Crystal	Symmetry	System	Method	Remark	Result
monoclinic ZrO2	-	Zr-site La neighboring O-site C, charge +3, at a 3-fold site of O, C1 symmetry, local vibrational mode: the 3rd highest of 3	DFT (r2SCAN)	its lab check passed, but had no case like this; the structure may be metastable in r2SCAN	harmonic wavenumber 863 cm-1; harmonic wavenumber (¹³C in place of ¹²C at the defect's C) 858 cm-1
amorphous InGaZnO4 with 6.9 OH/nm²	-	band of the Ga-O stretch of OH bonded to Ga (the higher in wavenumber of 2 such; one mode per cell) at the reacting site before the step O-H* + O-ZnEt* → (O)2Zn* + C2H6 (earlier: ZnEt2 binds at O-H and loses Et as C2H6), 1.2 nm² cell	DFT (PBEsol)	such values missed their lab check in r2SCAN+rVV10; one small patch, and a learned potential made the glass	harmonic wavenumber 671 cm-1
hydroxylated monoclinic HfO2(-111), with 2.3 terminal OH and 2.3 bridging OH per nm²	-	band of the antisymmetric deformation of CH3 bonded to Al and Hf (the higher in wavenumber of 2 such; one mode per cell) at the reacting site after the step O-H* + AlMe3 → O-AlMe2* + CH4, 1.3 nm² cell	rev-vdW-DF2	such values missed their lab check in r2SCAN+rVV10; the product may have lower forms	harmonic wavenumber 1415 cm-1
α-cristobalite SiO2(101) slab bearing 4.9 single silanols (≡Si-OH) per square nanometer of surface	-	band of the Si-O stretch of OH bonded to Si (mixed with the bend of OH bonded to Si; motion of the slab's own bonds; the lower in wavenumber of 2 such; one mode per cell) at the reacting site after the step O-H* + Hf(MeCp)2Me(OMe) → O-Hf(MeCp)2Me* + MeOH, 1.6 nm² cell	r²SCAN+rVV10	such values missed their lab check in r2SCAN+rVV10; the product may have lower forms	harmonic wavenumber 925 cm-1
otherwise H-terminated Si(110)	-	loss peak (mostly the Ge-H stretch of GeH bonded to Ge and two Si) in the infrared difference spectrum (after less before, reacting groups only, field normal to the surface, 20 cm-1 line width) of the step CH3* + H* → CH4(g) (at two bonded surface atoms (Ge-CH3 and Ge-H)), 1.3 nm² cell	r²SCAN+rVV10	the product may have lower forms	harmonic wavenumber 2058 cm-1
Ge(100)-(2×1) with coadsorbed SH and H (one pair per dimer, all SH along one edge of the dimer row)	-	band of the S-H stretch of weakly hydrogen-bonded SH bonded to Ge (the higher in wavenumber of 2 such; one mode per cell) at the reacting site after the step S-H* + Hf(NMe2)4 → S-Hf(NMe2)3* + HNMe2, 1.3 nm² cell	DFT (PBEsol)	the product may have lower forms	harmonic wavenumber 2473 cm-1
β-Si3N4(0001) with 6.0 NH2 and 6.0 NH per nm²	-	band of the N-H stretch of NH bonded to Hf and Si (one mode per cell) at the reacting site after the step N-H* + N-Hf(NH2)3* → (N)2Hf(NH2)2* + NH3 (earlier: HfCl4 binds at N-H and loses Cl as HCl, then NH3 replaces the grafted group's Cl with NH2, releasing HCl (three times)), 1.5 nm² cell	r²SCAN+rVV10	such values missed their lab check in r2SCAN+rVV10; the product may have lower forms	harmonic wavenumber 3449 cm-1; anharmonic wavenumber (Morse estimate) 3290 cm-1; harmonic wavenumber with D in place of H 2518 cm-1
hydroxylated alpha-Al2O3 (0001) carrying 15.3 × 10¹⁴ bridging OH/cm²	-	band of the bend of OH bonded to two Al (the highest in wavenumber of 4 such; one mode per cell) at the reacting site after the step O-H* + MoCl5 → O-MoCl4* + HCl, 1.4 nm² cell	DFT (PBEsol)	such values missed their lab check in r2SCAN+rVV10; the product may have lower forms	harmonic wavenumber 954 cm-1
Mo(110)-(2×1)-O with O in threefold hollows at half-monolayer coverage	-	band of the rock of CH3 bonded to N (the highest in wavenumber of 4 such; one mode per cell) at the reacting site after the step SiMe3(NMe2) → SiMe3* + NMe2*, 1.1 nm² cell	rev-vdW-DF2	such values missed their lab check in r2SCAN+rVV10; the product may have lower forms	harmonic wavenumber 1171 cm-1
bare Ru(0001)	-	band of the C-H stretch of CH3 bonded to N (the lower in wavenumber of 2 such; 2 modes per cell) at the reacting site before the step NMe2* → NMe* + CH3* (earlier: NMe2 is adsorbed alone), 1.0 nm² cell	DFT (PBEsol)	such values missed their lab check in r2SCAN+rVV10	harmonic wavenumber (intensity-weighted mean) 2640 cm-1
zinc-blende AlAs	F-43m	vacancy of As next to interstitial H, charge -1, Cs symmetry, local vibrational mode: the 4th highest of 5, mostly of atoms other than the defect's H, in a phonon gap	DFT (r2SCAN)	its lab check passed, but had no case like this	harmonic wavenumber 289 cm-1; harmonic wavenumber (D in place of the defect's H) 283 cm-1
GaAs	-	vacant As site neighboring As-site N, charge +1, C1 symmetry, local vibrational mode: the 3rd highest of 3	HSE06 at r²SCAN's lattice	the cell may be too small	harmonic wavenumber (64-site cell, one k-point) 406 cm-1
AlN(10-10), with one OH on each top Al and one H on each top N	-	band of the O-H stretch of weakly hydrogen-bonded OH bonded to Al (one mode per cell) at the reacting site after the step O-H* + Hf(NMe2)4 → O-Hf(NMe2)3* + HNMe2, 0.9 nm² cell	DFT (PBEsol)	the product may have lower forms	harmonic wavenumber 3672 cm-1
adsorbate-free Ir(111)	-	band of the umbrella of CH3 bonded to N (mixed with the antisymmetric deformation of CH3 bonded to N; 7 modes per cell) at the reacting site after the step Hf(NMe2)4 → Hf(NMe2)3* + NMe2*, 1.0 nm² cell	rev-vdW-DF2	such values missed their lab check in r2SCAN+rVV10; the product may have lower forms	harmonic wavenumber (intensity-weighted mean) 1392 cm-1
hexagonal La2O3	P-3m1	La-site Y neighboring La-site Al, charge 0, C1 but nearly Cs symmetry, local vibrational mode: the 3rd highest of 4	HSE06 at r²SCAN's lattice	its lab check passed, but had no case like this	harmonic wavenumber 653 cm-1
ordered Hf0.5Zr0.5O2	Pc	Hf-site Sr neighboring O-site C, polar orthorhombic phase, Hf and Zr in alternate (001) planes, charge 0, at a 3-fold site of O, C1 symmetry, local vibrational mode: the only one	PBEsol at r²SCAN's lattice	its lab check passed, but had no case like this; the structure may be metastable in r2SCAN	harmonic wavenumber 941 cm-1
GaN	-	Ga-site Li neighboring Ga-site B, charge -2, C1 symmetry, local vibrational mode: the 2nd highest of 8 found about its light atoms	DFT (r2SCAN)	further local modes may be missing; may lie within the host's longitudinal optical band	harmonic wavenumber 771 cm-1; harmonic wavenumber (¹⁰B in place of ¹¹B at the defect's B) 781 cm-1; harmonic wavenumber (¹⁵N in place of ¹⁴N at an N 1.55 Å from the defect's B) 765 cm-1
hydroxylated MgO(111), with 13.1 bridging OH per nm²	-	band of the antisymmetric Mg-O stretch of O bonded to Hf and three Mg (one mode per cell) at the reacting site after the step O-H* + Hf(NMe2)4 → O-Hf(NMe2)3* + HNMe2, 0.9 nm² cell	rev-vdW-DF2	such values missed their lab check in r2SCAN+rVV10; the product may have lower forms; less sure, as it couples to atoms that were held	harmonic wavenumber 492 cm-1
3C-SiC	F-43m	H at an interstitial site neighboring C-site B, 3C polytype, charge 0, C2v symmetry, local vibrational mode: the 3rd highest of 3, in a phonon gap	PBEsol at r²SCAN's lattice	its lab check passed, but had no case like this	harmonic wavenumber 710 cm-1
zinc-blende ZnSe	F-43m	Al on Zn's site next to In on Zn's site, charge 0, Cs symmetry, local vibrational mode: the 2nd highest of 3	PBEsol at r²SCAN's lattice	-	harmonic wavenumber (64-site cell, one k-point) 325 cm-1
α-quartz GeO2	P3121	Hf on Ge's site next to Si on Ge's site, charge 0, C1 symmetry, local vibrational mode: the 5th highest of 9, in a phonon gap	DFT (r2SCAN)	its lab check passed, but had no case like this	harmonic wavenumber 677 cm-1; harmonic wavenumber (³⁰Si in place of ²⁸Si at the defect's Si) 669 cm-1; harmonic wavenumber (¹⁸O in place of ¹⁶O at an O 1.62 Å from the defect's Si) 669 cm-1